## ZrSi2O6 (C222), under 3 GPa
HSE06 hybrid DFT results
computed smallest direct gap: 7.011 eV

## ordered MoS1.75Se0.25 (Pm)
PET-OMAD-S+D3(BJ) (machine-learned potential) results
formation energy: -1.04 eV/atom